Crystal & Space group & System & Theory & Result \\
\hline
Ta$_3$Co$_4$Ge$_2$Si$_2$ & Immm, #71 & - & HISS & V/N 13 Å³ per atom \\
SiH$_3$F & P2$_1$/c, #14 & +0.75% shear strain between [001] and [010] & TASK & average electron effective mass 1.10 m_0 \\
C8H10N14O4 & P-1 & - & HSE06+D3 & computed minimum direct band gap 3.423 eV \\
NbSn$_4$S$_6$Se$_4$ & P3m1, #156 & +1.2% shear strain between [11-20] and [1-100] & HSE06+D3(BJ) & computed bandgap 0.0 eV \\
cubic perovskite TlMnF$_3$ & - & +2% uniaxial strain along [001], other dimensions held & HSE06 & magnetic moment per atom 0.0 μ_B/atom \\
trigonal Li3LuAs2 & P-3m1 & - & HSE12 & computed minimum direct band gap 2.214 eV; orientationally averaged effective hole mass (harmonic average) 0.259 m_0 \\
C18H14N2S4 & P21/c & +0.5% biaxial strain in the (100) plane & r²SCAN+D4 & computed minimum direct band gap 2.566 eV \\
C$_6$H$_5$FN$_2$ & P-1, #2 & - & optB86b-vdW & computed minimum direct band gap 3.605 eV \\